* CdPbSSe [Pmm2]: r2SCANh calculated lowest direct band-gap energy E$_{dir}$ 2.054 eV
* orthorhombic Ga$_{2}$InPAs$_{2}$ [#44], biaxially strained by -3% in the (001) plane: PBE average electron effective mass 0.05 mₑ
* orthorhombic In$_{9}$Ni$_{4}$La$_{11}$ [#65], applied [001]–[010] shear of +2.25%: PBEsol near-Fermi-level density of states (DOS, window half-width ≈ 0.4 eV) 0.738 states/eV per atom, energy relative to the unstrained structure 1.592 meV/atom, shear stress 0.865 GPa
* cubic cupric telluride (CuTe) [#225]: LDA bulk modulus 92 GPa
* trigonal ordered SnS$_{1.6}$Se$_{0.4}$ [#164], P$\bar{3}$m1 chemical order, 20% hetero-pairs: LDA ΔH$_{f}$ -0.49 eV atom⁻¹
* nickeline (nickel monoarsenide), biaxially strained by -1.6% in the (0001) plane: PBE lowest q = 0 optical phonon frequency ν$_{opt}$ (minus sign if imaginary) 125.4 1/cm
* MgZnGe2O6 [Cm]: MACE-MPA-0 (machine-learned potential) volume 11.5 Å³/atom
* trigonal Al$_{2}$InSb$_{3}$ [#156]: PET-OMAD-S (machine-learned potential) bulk modulus 46 GPa
* SD-Li$_{2}$PNO$_{2}$, (010) biaxial strain, ε$_{∥}$ = +3%, ε$_{⊥}$ = 0: HSE06@PBE calculated band gap 6.97 eV
* monoclinic ordered WS$_{1.5}$Se$_{0.5}$ [#8], -1.5% uniaxial strain parallel to [010]: PBE+D3(BJ) unit cell dimension a 12.46 Å, b 3.140 Å, cell parameter along the c axis 11.06 Å, density 8.425 g/cm³, mean nearest-neighbour distance 2.422 Å, shortest Se–X distance (X in the first shell) 2.524 Å
* cubic Ba$_{3}$GeS$_{4}$ [#221]: RPBE (remark: without LO-TO splitting) ω$_{max}$(Γ) 192 1/cm
* Pt5AgCu3Al3 [P2/m]: MACE-MPA-0 (machine-learned potential) (remark: without LO-TO splitting) ω$_{max}$(Γ) 263 1/cm